First-principles data

Task: estimate the r2SCAN result for ordered Si0.5Ge0.25Sn0.25 (Pmm2).
Answer: mean atomic volume 24.0 Å³ per atom

Q: What does r2SCAN give for HgLiRbTe (F-43m)?
A: The hole eff. mass (directional harmonic avg.) is 0.593 m_0 and the median photon energy of the optical transitions is 3.407 eV.

Task: estimate the HSE06 result for Sn2SiGe3 (P3m1).
Answer: lowest Γ-point phonon frequency excluding acoustic modes (imaginary reported as negative) 45.63 cm^-1

Q: What does MACE-MPA-0 (machine-learned potential) give for In6Ir (P4/mmm) (external pressure of 2 GPa)?
A: The lowest Γ-point phonon frequency excluding acoustic modes (imaginary reported as negative) is 36.41 cm^-1.

Task: estimate the PET-MAD-S 1.6+D3(BJ) (machine-learned potential) result for Al2GaP3 (P3m1) ((0001)-plane biaxial strain: -3.6%).
Answer: mean atomic volume 19.1 Å³ per atom

Task: estimate the PBEsol result for HfNb2TiN2 (Pm).
Answer: speed of sound (longitudinal, polycrystalline) 6.551 km/s, transverse acoustic velocity v_T in polycrystalline form 3.641 km/s and Debye temperature from elastic constants 509.6 K

Task: estimate the SevenNet-l3i5 (machine-learned potential) result for ordered SnPbS1.5Se0.5 (Cm).
Answer: lowest Γ-point phonon frequency excluding acoustic modes (imaginary reported as negative) 21.90 cm^-1

Task: estimate the r2SCAN result for Al2As5In4N (Pm).
Answer: highest Γ-point phonon frequency of the simulation cell 486.1 cm^-1

Task: estimate the OFR2 result for HfSe2SnTe2 (P-3m1) (-1.2% [0001] uniaxial strain).
Answer: N(E) within ~0.2 eV of E_F 0.147 states/eV per atom

Q: What does WC give for Ir5Re (Cmmm) (+3% biaxial strain in (001), no Poisson relaxation)?
A: The N(E) within ~0.2 eV of E_F is 0.840 states/eV per atom.

Task: estimate the r2SCAN+SOC result for Zr2C (P-31m).
Answer: mean atomic volume 17.0 Å³ per atom

Task: estimate the HSE06 result for ordered BaGa2Te2.5Se1.5 (Pm).
Answer: calculated band gap E_g 1.80 eV